CuAuBi2Te6 (space group #8) by HSE06 hybrid DFT → alloy formation enthalpy from the Cmc21 parent compounds CuBiTe3 and AuBiTe3 1.288 meV per atom